hybrid DFT (HSE06) predicts that antisite Zn on the In sublattice in monoclinic InGaZnO4 (IGZO) (P2/m) (Ga and Zn ordered in rows, charge 0, spin 1/2, on the In site with 6 O at a mean 2.19 Å, about C2h symmetry, nucleus: O with 2 Ga at 1.90 Å and 1 Zn at 2.00 Å, 3.01 Å from the atom with the most spin, mean of 4 alike) has an a_iso(¹⁷O) of -1.10 MHz, an A_dip(¹⁷O) (A∥ = A_iso + 2A_dip) of -2.35 MHz, a nuclear quadrupole coupling constant of ¹⁷O of 5.17 MHz, a quadrupolar asymmetry parameter ηQ of 0.38, a spin-up minus spin-down electron count in the atom's Voronoi cell of 0.012 electrons and a PAW-sphere p spin population of the atom of 0.012 electrons.
r2SCAN+rVV10 with HSE06 band edges gives Y substituting for Mo in 2H-molybdenum ditelluride (P6_3/mmc) (remark: this method missed its lab check) a most positive stable charge of 0.00 e.
DFT (r2SCAN) gives the •C≡Si3 defect near the Al2O3/4H-SiC(0001) interface (0.9 Å into the 4H-SiC from interface 2, the C face, (000-1), of 4H-SiC against Al2O3, total charge +1, reaction: among the atoms of C-H + H in a bond of the channel, a step that breaks C-Si, C-H and Al-H and forms C-H and C-Al) (remark: one path at one site in one model; a more direct path may be much lower; the reactants have a lower arrangement; the same calculation in HSE06 missed its lab check) an activation energy of the forward reaction of 1.56 eV.
DFT (r2SCAN) predicts that an O atom (bonded to 4 In; 3.61 Å from the defect) at an O vacancy (charge 0; the missing O was bonded to 3 In; nearest metals In at 1.8 Å, In at 1.8 Å, In at 3.0 Å, In at 3.2 Å and In at 3.5 Å) in amorphous In-Ga-Zn oxide (In:Ga:Zn = 10:1:1) (remark: such values missed their lab check; a learned potential made the glass) has a ¹⁷O C_Q of 3.16 MHz and a ηQ of 0.68.
r2SCAN with HSE06 band edges gives substitutional Se in cubic C (carbon) (Fd-3m) (using elemental reference phases for the atomic chemical potentials) (remark: not converged with the cell's size; an unsure finite-size correction; not checked against measurements) an E_form (EF at midgap) of 13.22 eV and a defect charge state q (EF at midgap) of 2 e.
r2SCAN-D4//ωB97X-D3(BJ) predicts that ion-pair production in the gas phase (e + SbHF → SbH⁺ + F⁻ + e) (remark: not checked against measurements) has an Eth (thermochemical, 0 K) of 9.77 eV.
PBE0-D3(BJ) gives gaseous HfCl4(NHMe2) a shortest centre–ligand Hf–Cl bond length of 2.337 Å, a longest Hf-Cl bond length, centre to ligand of 2.348 Å, a Hf-N bond distance, center to ligand of 2.419 Å, an IAO charge on the central Hf of 1.23 e and an atoms-in-molecules (AIM) charge of the central Hf atom of 2.47 e.
optB88-vdW//rev-vdW-DF2 gives Al(CH3)3Cl* → Al(CH3)3* + Cl* on the Al-terminated Al3Ta(110) surface (remark: this method puts whole depositions too far uphill) a reaction energy with each species adsorbed separately of -0.23 eV.
ωB97M-V//ωB97X-D3(BJ) gives AsH⁻ formation through loss of neutral NH2 in DEA to gaseous AsH(NH2) (remark: not checked against measurements) an Eth (thermochemical, 0 K) of 1.72 eV.
PBE0-D3(BJ)//ωB97X-D3(BJ) gives gaseous Mo(PhEt)(CO)3 (name: tricarbonyl(ethylbenzene)molybdenum) (remark: not checked against measurements) a VIE of 7.41 eV, an IP_ad of 7.09 eV, an EA (adiabatic) of 0.39 eV and a vertical electron detachment energy of the anion of 1.03 eV.
optB88-vdW//r2SCAN+rVV10 predicts that the reaction [S]* + Hf(NMe2)4 → NMe2* + [S]Hf(NMe2)3* (Hf(NMe2)4 = tetrakis(dimethylamido)hafnium) at a full inhibitor layer of benzenethiol (bound by PhSH → C6H5* + S* + ½ H2; 1.9 per nm²) on bare Ru(0001) (1.57 nm² cell) (remark: not checked against measurements; from a constrained structure, not a true saddle) has an ETS relative to the separated reactants of 0.40 eV and an Ea from the adsorbed state of 1.42 eV.
r2SCAN + spin-orbit coupling + Boltzmann transport with a constant mean free path gives orthorhombic ZrAu3 (Pmmn) (geometry optimized at the r²SCAN level, axis convention a < c < b) (remark: not checked against measurements) a [ρ(B) − ρ(0)]/ρ(0) (orbital, B ⊥ J, mean of three axes, Bλ = 100 T nm) of 1.9 %, a [ρ(B) − ρ(0)]/ρ(0) (orbital, B ⊥ J, mean of three axes, Bλ = 1000 T nm) of 46 %, a longitudinal orbital magnetoresistance Δρ/ρ at Bℓ = 100 T nm, averaged over three axes of 0.79 % and a longitudinal orbital magnetoresistance Δρ/ρ at Bℓ = 1000 T nm, averaged over three axes of 14 %.